Q: What does r2SCAN meta-GGA give for a (010) slab of Al$_{3}$Ba$_{2}$Si (Pmm2)?
A: The γ$_{surf}$ is 0.8 J/m².

Task: estimate the r2SCAN meta-GGA result for a (101) slab of Ag$_{2}$CdGeO$_{4}$ (I$\bar{4}$).
Answer: γ$_{surf}$ 0.5 J/m²

Q: What does r2SCAN+rVV10 give for the (1-11) surface of AgFeCl5 (C2/c)?
A: The γ$_{surf}$ is 0.2 J/m².

Q: What does r2SCAN meta-GGA give for a (10$\bar{1}$) slab of Hf$_{4}$N$_{6}$Zr (C2/m)?
A: The γ$_{surf}$ is 1.4 J/m².

Task: estimate the DFT (PBEsol) result for a (10$\bar{1}$0) slab of NiAs-type STi.
Answer: γ$_{surf}$ 1.3 J/m²

Q: What does r2SCAN meta-GGA give for a (20$\bar{2}$1) slab of Ni3Sn-type InTi$_{3}$?
A: The γ$_{surf}$ is 1.8 J/m².

Q: What does r2SCAN+rVV10 give for a (101) slab of Bi$_{2}$Ca (Cmcm)?
A: The γ$_{surf}$ is 0.7 J/m².

Q: What does r2SCAN+rVV10 give for a (02$\bar{1}$) slab of Mg$_{2}$O$_{12}$Zr$_{5}$ (P$\bar{1}$)?
A: The γ$_{surf}$ is 1.4 J/m².

Q: What does r2SCAN meta-GGA give for a (010) slab of CdCu$_{2}$S$_{3}$SnTe (Cm)?
A: The γ$_{surf}$ is 0.5 J/m².

Task: estimate the r2SCAN meta-GGA result for a (11$\bar{2}$6) slab of CoFe$_{7}$ (R$\bar{3}$m).
Answer: γ$_{surf}$ 2.7 J/m²

Q: What does r2SCAN meta-GGA give for a (100) slab of MnZn$_{5}$Zr$_{6}$ (P4/mmm)?
A: The γ$_{surf}$ is 1.9 J/m².

Q: What does r2SCAN meta-GGA give for a (111) slab of Ni$_{7}$Re (Fm$\bar{3}$m)?
A: The γ$_{surf}$ is 2.2 J/m².